fluorine-terminated m-HfO2(-111) with a F surface density of 18.3 nm⁻², reaction Hf* + 4 F* + en(g) → Hf vacancy + HfF4(en)(g) (en = ethylenediamine) at a top Hf atom (originally bonded to 6 F; already out on the surface, 6.3 Å from its lattice site), 1.31 nm² supercell with the surface rebuilt by r2SCAN+rVV10 (remark: not checked against measurements; the surface has many rebuilt forms, and lower ones may exist; the surface is metastable, as it has a lower form) -> net reaction energy per atom removed 0.56 eV
amorphous In-Zn mixed oxide with a molar In-to-Zn ratio of 2:1, O atom (bonded to 4 In; 3.16 Å from the defect) at an O vacancy holding one H (charge +1; as H on metal; the missing O was bonded to 3 In; nearest metals In at 2.0 Å, In at 2.3 Å, In at 2.4 Å, In at 3.1 Å and In at 3.2 Å) by LAK on r2SCAN geometries (remark: such values missed their lab check; a learned potential made the glass; the structure isn't a minimum in HSE06) -> oxygen-17 quadrupolar coupling C_Q 3.05 MHz
reaction CH2C(O)CHCO* + O* → CHC(O)CHCO* + OH* on the Rh(100) surface by r2SCAN+rVV10//rev-vdW-DF2 (remark: the same calculation in rev-vdW-DF2 missed its lab check) -> ETS − EIS, with the reactants adsorbed separately as the initial state 1.40 eV
clean Si(001)-2×1, band of the As-H stretch of AsH2 bonded to Si (the higher in wavenumber of 2 such; one mode per cell) at the reacting site after the step AsH3(g) → AsH2* + H* (at the two atoms of one dimer (bare Si and bare C)), 2.4 nm² cell by r2SCAN+rVV10 (remark: the product may have lower forms) -> average length of the stretching bonds 1.522 angstrom, bond-projected interatomic force constant in Cartesian coordinates 16.7 eV/Å²
α-Al2O3 (space group R-3c), vacancy on the Al sublattice neighboring a Ga dopant on an Al site, charge 0, spin 3/2, about C1 symmetry, nucleus: Al with 6 O at 1.82 to 1.98 Å, 4.69 Å from the atom with the most spin, mean of 2 alike by r2SCAN on HSE06 geometries (remark: a state with opposed spins is lower; the ground state is unsure; the isotropic part lacks core polarization) -> isotropic ²⁷Al HFCC -7.20 MHz, axial part b of the aluminum-27 hyperfine interaction (A∥ = A_iso + 2b) 0.41 MHz
amorphous In-Ga-Zn oxide (In:Ga:Zn = 1:2:1), Ga atom (bonded to 4 O; 3.09 Å from the defect) at an O vacancy holding one H (charge +1; as H on metal; the missing O was bonded to 1 In, 1 Ga and 1 Zn; nearest metals Zn at 2.0 Å, Ga at 2.0 Å, In at 2.9 Å, Ga at 3.1 Å and Ga at 3.2 Å) by HSE06 on r2SCAN geometries (remark: such values missed their lab check; a learned potential made the glass) -> nuclear quadrupole coupling constant C_Q of ⁷¹Ga 20.3 MHz
amorphous InGaZnO_x (In/Ga/Zn molar ratio 2/1/3), Zn atom (bonded to 5 O at 1.93 to 2.31 Å), melt-quench model no. 3, without defects by HSE06 on r2SCAN geometries (remark: such values missed their lab check; a learned potential made the glass; the sign means little, as η is near 1) -> C_Q(⁶⁷Zn) -24.6 MHz
am-InGaZnO4 with a surface OH concentration of 6.9 per nm², surface O atom (bonded to H and In, and to Ga of the adsorbate; donating an H bond to O; 0.3 Å above the adsorbate-free surface's top heavy atom) beside the adsorbed product of the step O-GaEt2* + H2O → O-GaEt(OH)* + C2H6 (earlier: GaEt3 binds at O-H and loses Et as C2H6), areal coverage of 0.86 per square nanometer by r2SCAN+rVV10 (remark: one small patch, and a learned potential made the glass; the surface is metastable, as it has a lower form; the product may have lower forms) -> O–H bond length 0.98 angstrom, O–In bond length 2.20 angstrom, distance from surface O to the bonded Ga atom of the adsorbate 1.93 angstrom, H···O distance of the donated hydrogen bond 1.89 angstrom
Σ3 (111)[1-10] symmetric tilt grain boundary of CsCl-structured NiAl with substitutional Mo on Ni sites, 7.04 at/nm² of solute by PBEsol + Landauer transport (remark: the same calculation in r2SCAN missed its lab check on pure metals' clean boundaries; may not be converged) -> additional specific resistance due to the solute -0.031 fΩ m², specific resistance 0.648 fΩ m², 1 − T̄ (T̄ = mean electron transmission probability) 41.2 %, Landauer conductance per unit cross-sectional area 0.6364 ×10¹⁵ S/m²
zinc-blende ZnS(110) with 1 ML of H2S (one per surface Zn), one-third dissociated into SH and H, band of the bend of SH bonded to three Zn (the higher in wavenumber of 2 such; one mode per cell) at the reacting site after the step S-H* + HfCl4 → S-HfCl3* + HCl, cell area 1.2 nm² by DFT-PBEsol (remark: the product may have lower forms) -> band position (harmonic approximation) 670 1/cm
amorphous Ga-Zn mixed oxide with a molar Ga-to-Zn ratio of 1:2, O atom (bonded to 1 Ga and 2 Zn; 3.07 Å from the defect) at interstitial H (charge -1; as H on metal; nearest metals Zn at 1.7 Å, Zn at 1.8 Å, Zn at 2.7 Å, Zn at 3.0 Å and Zn at 3.3 Å) by DFT-r2SCAN (remark: such values missed their lab check; a learned potential made the glass; usually not the lowest form at this charge; includes a lasting rearrangement of the glass) -> oxygen-17 quadrupolar coupling C_Q 4.77 MHz, quadrupolar asymmetry parameter ηQ 0.84
hydroxylated bixbyite In2O3(111) surface with 3.4 bridging OH/nm², band of the bend of OH bonded to Hf and In (mixed with the Hf-O stretch of OH bonded to Hf and In; the lower in wavenumber of 2 such; one mode per cell) at the reacting site after the step O-H* + HfCl4 → O-HfCl3* + HCl, cell area 1.8 nm² by r2SCAN+rVV10 (remark: such values missed their lab check in r2SCAN+rVV10; the product may have lower forms) -> band position (harmonic approximation) 517 1/cm, harmonic wavenumber after deuteration (H → D) 446 1/cm
4H-SiC, interstitial Co, 4H polytype, charge -1, atom: C with 4 Si at 1.87 to 1.89 Å, 4.8 Å from the defect by PBEsol ΔSCF on r2SCAN geometries (remark: such values missed their lab check) -> C 1s core-level shift relative to the same site in the perfect crystal -0.37 eV, C 1s binding energy minus its site-averaged value in the defect-free lattice -0.34 eV
wurtzite GaN (space group P6_3mc), interstitial Mo, charge +2, spin 1, about Cs symmetry, nucleus: Ga with 4 N at 1.94 to 1.96 Å, 3.68 Å from the atom with the most spin, mean of 2 alike by r2SCAN on HSE06 geometries (remark: the isotropic part lacks core polarization; in a test radical the isotropic part was over 25% off the all-electron value) -> Fermi contact term for ⁶⁹Ga 33.7 MHz, Ga-69 dipolar hyperfine constant A_dip (A∥ = A_iso + 2A_dip) 1.85 MHz
monoclinic ZrO2, Sc dopant on a Zr site neighboring a Cl dopant on an O site, charge +1, spin 1/2, on the O site with 3 Zr at a mean 2.09 Å, about C1 symmetry, nucleus: Zr with 7 O at 2.04 to 2.27 Å, 2.18 Å from the atom with the most spin by DFT-HSE06 (remark: this charge is never the stable one; the isotropic part is numerically unsure by about 3 MHz; the isotropic part lacks core polarization) -> ⁹¹Zr principal hyperfine coupling constant of smallest magnitude 8.14 MHz, ⁹¹Zr principal hyperfine coupling constant of intermediate magnitude 8.69 MHz, zirconium-91 principal hyperfine coupling (largest in magnitude) 10.1 MHz
amorphous In-Ga mixed oxide with a molar In-to-Ga ratio of 1:5, In atom (neighbours O at 2.07, 2.11, 2.16, 2.18, 2.24 and 2.24 Å; nearest metal Ga at 2.88 Å; 3.06 Å from the defect) at interstitial H (charge +1; as a hydroxyl; nearest metals Ga at 2.4 Å, Ga at 2.6 Å, Ga at 2.9 Å, Ga at 2.9 Å and In at 3.1 Å) by HSE06 on r2SCAN geometries (remark: such values missed their lab check, which had only other elements; a learned potential made the glass; includes a lasting rearrangement of the glass) -> quadrupole coupling constant C_Q of ¹¹⁵In -227 MHz, quadrupolar asymmetry parameter ηQ 0.42